α-cristobalite SiO2(101) with 4.9 F atoms per nm², etch step (*O)2SiF2 + F(g) → (*O)SiF3 + *O• (F• breaking the Si-O back bond, from the Si side; once the site has reacted with 1 HF), in-plane supercell area: 1.63 nm2 / ωB97M-V//r2SCAN+rVV10 with a CCSD(T) cluster correction (remark: this method missed its lab check on barriers; a barrierless path may exist; semilocal DFT tends to lower or remove radicals' barriers) / activation barrier (from the adsorbed state) 0.25 eV / reverse barrier 0.87 eV / overall barrier (largest rise from any state to a later one) 0.32 eV
dimerized Ge(100)-(2×1), θ(H) = 1 ML, one H on every dimer atom, reaction Ge-H* + AlCl3 → Ge-AlCl2* + HCl (ligand exchange on a hydrogen-ended surface), 1.28 nm² simulation cell / r2SCAN+rVV10 (remark: not checked against measurements; a higher saddle may lie on the way; other bonds change too) / activation barrier (from the adsorbed state) 1.37 eV / transition-state energy (relative to the separated reactants) 0.50 eV / reverse barrier (from the adsorbed products) 0.36 eV / overall barrier (largest rise from any state to a later one, desorption included) 1.64 eV